Simulation summary

DFT (r2SCAN) run on VNi2Si3 [P-4m2], neutral Si vacancy (site 3 of 3), 24-atom cell, from the pure elements (remark: doubtful: it includes the strain energy of another functional's geometry) finished: defect formation enthalpy ΔHf = 2.09 eV